r²SCAN gives the (001) surface of YAgSe2 [P212121] (20.4 Å film) a surface energy γ of 0.53 J m-2.
optB88-vdW predicts that the (100) surface of SrAu2Ag2 [I4/mmm] (6.2 Å film) (remark: doubtful: it includes the strain energy of another functional's geometry) has a surface energy γ of 0.97 J m-2.
PBEsol predicts that the (001) BeP2 surface [P4_12_12] (12.7 Å thin film) has a surface energy γ of 0.88 J m-2.
SCAN+rVV10 predicts that the (110) YSO surface [Cmce] (5.1 Å thin film) (remark: doubtful: it includes the strain energy of another functional's geometry) has a surface energy γ of 1.31 J m-2.
WC gives the (010) NiCu2Al2 surface [Cm] (7.1 Å thin film) (remark: doubtful: it includes the strain energy of another functional's geometry) a surface energy γ of 2.10 J m-2.
PET-OMAD-S (machine-learned potential) predicts that the (010) MgSn5Te6 surface [C2/m] (19.8 Å thin film) has a surface energy γ of 0.37 J m-2.
HSE06 gives the (110) Ta3NbMo2 surface [P4/mmm] (6.8 Å thin film) (remark: doubtful: it includes the strain energy of another functional's geometry) a surface energy γ of 2.85 J m-2.
PBEsol gives the (100) surface of TaNbNi [Fddd] (3.8 Å film) a surface energy γ of 2.83 J m-2.
PBEsol gives the (10-10) AuCu2Sn3 surface [P-3m1] (10.9 Å thin film) a surface energy γ of 0.89 J m-2.
PET-OMat-S (machine-learned potential) predicts that the (101) CuAl2Se4 surface [I-42m] (9.5 Å thin film) has a surface energy γ of 0.53 J m-2.
r2SCAN+SOC predicts that the (110) In2AsSb surface [Pmc2_1] (11.6 Å thin film) (remark: doubtful: it includes the strain energy of another functional's geometry) has a surface energy γ of 0.44 J m-2.
PBEsol predicts that the (100) surface of Ba2InO3Cl [P4/nmm] (6.3 Å film) has a surface energy γ of 0.76 J m-2.
PBEsol predicts that the (010) YScO4 surface [Cm] (5.3 Å thin film) has a surface energy γ of 1.38 J m-2.
r2SCAN+SOC predicts that the (010) Mg2ZrIr3 surface [Cmmm] (13.4 Å thin film) has a surface energy γ of 2.27 J m-2.
PET-OMAD-S (machine-learned potential) predicts that the (100) surface of CaRhGeSi2 [I4mm] (8.3 Å film) has a surface energy γ of 1.02 J m-2.
LDA predicts that the (100) surface of BeZnSn2As4 [I-42m] (14.4 Å film) (remark: doubtful: it includes the strain energy of another functional's geometry) has a surface energy γ of 1.06 J m-2.
PBEsol gives the (110) MnCo4Ga5 surface [P4/mmm] (7.9 Å thin film) a surface energy γ of 1.77 J m-2.
EAM (force field) predicts that the (110) TaW2Mo8 surface [C2/m] (8.3 Å thin film) has a surface energy γ of 2.68 J m-2.
PBEsol gives the (100) CsAc2F7 surface [Cmmm] (7.8 Å thin film) a surface energy γ of 0.34 J m-2.
r²SCAN gives the (010) surface of Cs2LiSb [Cmcm] (13.1 Å film) a surface energy γ of 0.46 J m-2.
PBEsol predicts that the (100) Pt2NiZn surface [I4/mmm] (3.9 Å thin film) has a surface energy γ of 2.08 J m-2.
r²SCAN gives the (110) Ca2Pd2In3 surface [C2/m] (8.0 Å thin film) a surface energy γ of 1.02 J m-2.
GAM gives the (100) Y3Ge2 surface [P4/mbm] (7.5 Å thin film) (remark: doubtful: it includes the strain energy of another functional's geometry) a surface energy γ of 1.34 J m-2.
MACE-MPA-0 (machine-learned potential) gives the (11-20) BeZnTe2 surface [P3m1] (8.2 Å thin film) a surface energy γ of 0.19 J m-2.